DFT results

HSE06 ΔSCF on r2SCAN geometries run on amorphous InGaZnO4 (a-InGaZnO4), O atom (neighbours Ga at 1.84 Å (which has 3 O), Zn at 1.95 Å (5 O), Zn at 1.98 Å (5 O); 2.53 Å from the defect) at an O vacancy (charge 0; the missing O was bonded to 1 In, 1 Ga and 2 Zn; nearest metals Ga at 1.5 Å, Zn at 1.7 Å, In at 2.3 Å, Zn at 2.6 Å and Zn at 3.3 Å) (remark: not checked against measurements; a learned potential made the glass) finished: O 1s binding energy relative to the average for oxygen in the defect-free film = -1.09 eV